First-principles data

At the BEEF-vdW on rev-vdW-DF2 geometries level, an ordered monolayer of the phosphonic acid C12H27O3P (R-PO(OH)2 → RPO3H* + ½ H2, R = dodecyl) on unmodified cobalt (0001) (molecules packed at 4.76 per nm², 1 to a cell) (remark: not checked against measurements; uncertain by about 0.2 μB) shows a change in the ferromagnetic slab's spin moment on coating of 0.0 μB per molecule. According to r2SCAN+rVV10 on rev-vdW-DF2 geometries, an ordered monolayer of the thiol C4H10S (R-SH → RS* + ½ H2, R = butyl) on unmodified nickel (111) (molecules packed at 4.81 per nm², 1 to a cell) (remark: not checked against measurements; uncertain by about 0.2 μB) has a change in the ferromagnetic slab's spin moment on coating of -0.3 μB per molecule.